DFT results

* ilmenite TiFeO3 [R-3]: HSE06 E_f -2.6 eV atom⁻¹ [lab value: formation enthalpy -1246.4 kJ/mol (298 K)]
* HfSn2PtS8 [C2/m]: BEEF-vdW (remark: doubtful) harmonic mean of the directional hole effective masses 1.108 mₑ